A silicon atom occupying an aluminum lattice site in tetragonal ordered AlP0.5Sb0.5 [P-4m2] (sublattice concentration 1/16) was studied in DFT-PBE (remark: doubtful: the moment doesn't fit the electron count, so bands are partly filled on this k-mesh), where its calculated largest spacing between adjacent energy levels near the Fermi level equals 0.345 eV and its calculated E_LUMO − E_HOMO equals 0.000 eV.
The neutral lithium interstitial in tetragonal CSi [I-4m2] (+1% biaxial strain in the (001) plane, 32-atom supercell) was studied in DFT-PBEsol, where its maximum host-atom displacement Δr_max equals 0.089 Å.
Within DFT-PBEsol, orthorhombic PSbW [Cmc2_1] is found to have a calculated VBM–CBM gap of 0.00 eV.
Within DFT-PBE, rhombohedral MnO3Zr [R3c] is found to have a lattice parameter a of 5.402 Å and a length of lattice vector c of 14.58 Å.
A neutral silicon vacancy (site 1 of 2) in triclinic O2Si [P-1] (36 atoms/cell) was studied in AM05, where its net magnetic moment of the simulation cell (spin only) equals 4 Bohr magnetons.
The (10-10) facet of hexagonal BiNa3 [P6_3/mmc] (14.0 Å thick film) was studied in LAK, where its work function φ equals 3.17 eV.
Within PBE+D3(BJ), a sheet of monoclinic BiSb3Te6 [Cm] (1-layer) is found to have an ionization potential of 5.01 eV.
The (0 1 0) facet of monoclinic BaS2 [C2/c] (7.2 Å thick film) was studied in PBE+D4, where its ionization potential equals 3.54 eV.